DFT results

## bare Si(100), with buckled dimers (p(2×2)), surface Si atom (bonded to H and 3 Si; 0.3 Å below the adsorbate-free surface's top heavy atom) beside reacted MeSH (split into CH3S (on Si) and H (on Si)), coverage 0.85 per nm²
HSE06 ΔSCF on r2SCAN+rVV10 geometries results
remark: its lab check passed, but had no case like this; other products may be lower
EB(Si 2p3/2) (adsorbate-free surface E_vac = 0, calibrated to one experimental line): 104.39 eV
Si 2p3/2 relative binding energy (substrate line set to zero): 0.09 eV